Computed values

Within SevenNet-0 (machine-learned potential), Co1 La6 Rh1 (R-3) is found to have a bulk modulus B0 of 34 GPa.